Simulation summary

## hafnium indium nitride Hf2InN [P63/mmc, no. 194], temperature: 300
GGA-PBEsol results
remark: without scattering by electrons; metallic, and in good metals electrons carry most of the heat; the lattice part leaves out scattering by electrons, so may be too high
phonon thermal conductivity κph in the best heat-conducting direction at 300 K (Boltzmann transport, PBEsol functional): 25.07 W/(m·K)
κl,avg (300 K, isotopically pure, BTE, PBEsol): 21.55 W/(m·K)
κL along a at 300 K (PBEsol, phonon BTE): 25.07 W/(m·K)
lattice thermal conductivity along the b axis at 300 K from the Boltzmann transport equation with PBEsol: 25.07 W/(m·K)
phonon contribution to the thermal conductivity along c at 300 K (Peierls–Boltzmann equation, GGA-PBEsol): 10.97 W/(m·K)